[r2SCAN ΔSCF on r2SCAN+rVV10 geometries] bare (110) face of RuAl, surface Ru atom (bonded to 6 Al and 4 Ru, and to 3 C of the adsorbate; 0.4 Å above the adsorbate-free surface's top heavy atom) beside intact adsorbed (2,4-dimethylpentadienyl)(ethylcyclopentadienyl)ruthenium, adsorption density 1.00 nm⁻² (remark: its lab check passed, but had no case like this; partly dissociated, with a bond stretched by over 18%; its calibration, in a metal, may not carry over): Ru 3d5/2 BE (vs. E_F, one-point calibration to experiment) = 279.44 eV
[RPBE ΔSCF on r2SCAN+rVV10 geometries] clean (0001) surface of ruthenium, surface Ru atom (bonded to 9 Ru, and to Cl of the adsorbate; level with the adsorbate-free surface's top heavy atom; one of 7 alike) beside reacted WCl6 (split into Cl4W (on Ru) and 2 × Cl (on Ru)), adsorption density 0.99 nm⁻² (remark: its lab check passed, but had no case like this; other products may be lower): Ru 3d5/2 BE (vs. E_F, one-point calibration to experiment) = 279.73 eV, ΔE_B(Ru 3d5/2) relative to the substrate line = -0.26 eV
[r2SCAN ΔSCF on r2SCAN+rVV10 geometries] α-cristobalite SiO2(101) with 4.9 Si-CH3 per nm², Ru atom (in O4Ru; bonded to 4 O) of reacted RuO4 (turned into CH3O4Ru (with CH3 from the slab, on Si)), coverage 0.61 per nm² (remark: its lab check passed, but had no case like this; its calibration, in a metal, may not carry over; other products may be lower; less sure, as electrons probably drifted into a level that the hole pulls down; functionals disagree widely; less sure for a transition metal in a compound): Ru 3d5/2 core-level binding energy (CLBE, from the surface's pre-adsorption vacuum level, aligned to one measured peak) = 291.16 eV